Calculated properties

1. trigonal magnesium tin nitride (MgSnN₂) (P3m1): LDA average volume per atom 13.7 Å3/atom
2. monoclinic Hg₆Se₃TeS₂ (P2): PBE (remark: doubtful: it includes the strain energy of another functional's geometry) formation energy -0.09 eV per atom
3. SbVSe₄, 2D sheet, +1.6% uniaxial strain in its plane, at right angles to a shortest lattice vector, other dimensions held: PBEsol vacuum work function 5.32 eV
4. tetragonal TaBiCa₂O₆ (I4/m): PBE formation energy -2.44 eV per atom
5. Ge3Si5 (Cm), -1.5% biaxial strain in the (100) plane: r²SCAN a-axis length 14.29 Å, unit cell dimension b 3.844 Å, c lattice constant 6.295 Å, density 3.467 g/cm^3, ⟨d_NN⟩ 2.347 Å, minimum first-shell distance around Si 2.301 Å
6. tetragonal SnTiBa₂O₆ (P4/mmm): PBEsol a-axis length 5.732 Å, c lattice constant 4.073 Å, density 6.667 g/cm^3, ⟨d_NN⟩ 2.169 Å
7. trigonal HfAl₂CdO₆ (P3̄m1), -1.5% biaxial strain in the (0001) plane: LDA average volume per atom 10.7 Å3/atom
8. hexagonal B₃N₂As (P6₃/mmc), on the lattice of B3N2P: r²SCAN (remark: doubtful: the gap is so narrow that the bands may be crossed or inverted) theoretical energy gap 0.05 eV
9. trigonal PbSi₂C₃ (P3m1), at 6 GPa: PBEsol+D3 lowest ω_opt(Γ) (< 0 if imaginary) 103.3 cm⁻¹
10. WC-type molybdenum monocarbide, at 12 GPa: PBE average volume per atom 10.1 Å3/atom
11. orthorhombic Al₂CrB₂ (Imm2): PBEsol formation energy 0.09 eV per atom
12. monoclinic ZnMgSi₂O₆ (Cm): MACE-MPA-0 (machine-learned potential) Voigt–Reuss–Hill shear modulus 50.49 GPa, Young's modulus (Voigt–Reuss–Hill average) 124.3 GPa, Hill-averaged Poisson ratio 0.231, aggregate compressional wave velocity V_P 6.250 km/s, transverse acoustic velocity v_T in polycrystalline form 3.696 km/s, Debye temperature Θ_D from the average sound velocity 550.4 K